monoclinic La3Sc3As2S [Cm] by SevenNet-l3i5 (machine-learned potential) (remark: doubtful: the cell and its end members may not have kept one structure) => energy of mixing ΔE_mix (reference states: Sc6As2S and La6As2S, both in space group C2/m) 28.62 meV atom⁻¹